Computed values

DFT (PBEsol) gives the jump of one solute V atom into a neighboring Ir vacancy in iridium (Ir) (space group No. 225) (jump vector (0, 0.5, 0.5) in fractional coordinates, jump length 2.72 Å) (remark: not checked against measurements; not relaxed in its magnetic state) a migration barrier of 2.17 eV.
DFT (PBEsol) predicts that the jump of one solute W atom into a neighboring Au vacancy in gold (Au) (space group No. 225) (jump vector (0, 0.5, 0.5) in fractional coordinates, jump length 2.92 Å) (remark: not checked against measurements; sensitive to the k-points; not relaxed in its magnetic state; may depend on the cell's size) has a migration barrier of 1.54 eV.
DFT (PBEsol) gives the jump of one solute Pt atom into a neighboring Al vacancy in aluminum (Al) (space group No. 225) (jump vector (0, 0.5, 0.5) in fractional coordinates, jump length 2.83 Å) (remark: not checked against measurements) a migration barrier of 0.97 eV.
DFT (PBEsol) gives the jump of one solute Ge atom into a neighboring Ru vacancy in ruthenium (Ru) (space group No. 194) (jump vector (0.33, 0.67, 0.5) in fractional coordinates, jump length 2.64 Å) (remark: not checked against measurements) a migration barrier of 0.59 eV.
DFT (PBEsol) predicts that the jump of one host Ni atom into a neighboring Ni vacancy in NiAl (space group Pm-3m) (2.86 Å jump with fractional vector 1, 0, 0) (remark: not checked against measurements) has a migration barrier of 2.67 eV.
RPBE gives the jump of one host Si atom into a neighboring Si vacancy in zirconium disilicide (ZrSi<sub>2</sub>) (space group No. 63) (2.39 Å hop between symmetry-equivalent Si sites (Wyckoff 4c, shortest bond Si–Si 2.39 Å), jump vector (0, -0.1, -0.5) in fractional coordinates) (remark: not checked against measurements) a migration barrier of 0.32 eV.
DFT (PBEsol) predicts that the jump of one host Sc atom into a neighboring Sc vacancy in scandium monosilicide (ScSi) (space group No. 63) (jump vector (0, 0.28, -0.5) in fractional coordinates, jump length 3.31 Å) (remark: not checked against measurements) has a migration barrier of 2.85 eV.
r2SCAN meta-GGA gives the jump of one host Si atom into a neighboring Si vacancy in ditantalum silicide (Ta<sub>2</sub>Si) (space group No. 140) (jump vector (0, 0, 0.5) in fractional coordinates, jump length 2.53 Å) (remark: not checked against measurements) a migration barrier of 1.41 eV.
DFT (PBEsol) gives the jump of one host Mo atom into a neighboring Mo vacancy in molybdenum (Mo) (space group No. 229) (jump vector (0.5, 0.5, 0.5) in fractional coordinates, jump length 2.73 Å) (remark: not checked against measurements) a migration barrier of 1.31 eV.
r2SCAN meta-GGA predicts that the jump of one host Pd atom into a neighboring Pd vacancy in Pd2Si (space group P-62m) (2.85 Å jump with fractional vector 0.26, 0.39, 0.5, from the 3f Pd site to the 3g Pd site) (remark: not checked against measurements; the crystal distorts easily, so it may depend on the cell; may depend on the cell's size; another atom leaves its site on the way) has a migration barrier of 0.86 eV and a reverse barrier height E<sub>b</sub>(reverse) of 0.85 eV.
DFT (PBEsol) predicts that the jump of one solute Rh atom into a neighboring Ag vacancy in silver (Ag) (space group No. 225) (jump vector (0, 0.5, 0.5) in fractional coordinates, jump length 2.9 Å) (remark: not checked against measurements) has a migration barrier of 1.22 eV.
DFT (PBEsol) gives the jump of one solute Pd atom into a neighboring Cu vacancy in copper (Cu) (space group No. 225) (jump vector (0, 0.5, 0.5) in fractional coordinates, jump length 2.53 Å) (remark: not checked against measurements) a migration barrier of 0.92 eV.
DFT (PBEsol) gives the jump of one solute Ga atom into a neighboring Nb vacancy in niobium (Nb) (space group No. 229) (jump vector (0.5, 0.5, 0.5) in fractional coordinates, jump length 2.86 Å) (remark: not checked against measurements) a migration barrier of 0.69 eV.
DFT (PBEsol) predicts that the jump of one solute Mg atom into a neighboring Ta vacancy in tantalum (Ta) (space group No. 229) (jump vector (0.5, 0.5, 0.5) in fractional coordinates, jump length 2.86 Å) (remark: not checked against measurements) has a migration barrier of 0.55 eV.
r2SCAN meta-GGA predicts that the jump of one solute Mn atom into a neighboring W vacancy in tungsten (W) (space group No. 229) (jump vector (0.5, 0.5, 0.5) in fractional coordinates, jump length 2.74 Å) (remark: not checked against measurements) has a migration barrier of 1.09 eV.
r2SCAN meta-GGA predicts that the jump of one host Re atom into a neighboring Re vacancy in Re-Al compound Re<sub>2</sub>Al (space group No. 139) (jump vector (-0.5, 0.5, -0.16) in fractional coordinates, jump length 2.62 Å) (remark: not checked against measurements; not relaxed in its magnetic state) has a migration barrier of 2.21 eV.